First-principles data

compound	system	theory	remark	result
a free-standing (100) film of 6 cation layers cut from monoclinic (P21/c) Hf0.5Zr0.5O2	Hf and Zr in alternate planes, with 2 HCl taken up on each face per 27 Å² cell	one-shot HSE06 on r2SCAN+rVV10 orbitals and geometries	this method missed its lab check; sensitive to the arrangement of H; the k-mesh can miss a band edge	bulk-referenced ionization potential (average of the two surfaces) 9.36 eV
isolated slab with 6 metal-atom layers built from bulk P42/nmc HfO₂ in the (001) orientation	indexed on a 3.6 × 3.6 × 5.2 Å cell, with 1 HF taken up on each face per 25 Å² cell	one-shot HSE06 on r2SCAN+rVV10 orbitals and geometries	not checked against measurements; the film left that phase as it relaxed, and what it became depends on the search; sensitive to the arrangement of H; the k-mesh can miss a band edge	depth of the valence band maximum below the higher of the two surface vacuum levels 8.69 eV; ionisation energy on the lower-vacuum-level side 8.47 eV; electron affinity referenced to the higher of the slab's two vacuum levels 2.76 eV; electron affinity of the surface with the lower vacuum level 2.54 eV; computed band-gap energy (counting any surface states) 5.93 eV
isolated slab with 6 metal-atom layers built from bulk P42/nmc ZrO₂ in the (001) orientation	indexed on a 3.6 × 3.6 × 5.2 Å cell, with 2 × (O replaced by 2 F) on each face per 26 Å² cell	HSE06 on r2SCAN+rVV10 geometries	not checked against measurements; it may have no barrier to the lower form; only metastable; the k-mesh can miss a band edge	depth of the valence band maximum below the higher of the two surface vacuum levels 9.20 eV; ionisation energy on the lower-vacuum-level side 9.17 eV; electron affinity referenced to the higher of the slab's two vacuum levels 3.58 eV; electron affinity of the surface with the lower vacuum level 3.55 eV; computed band-gap energy (counting any surface states) 5.62 eV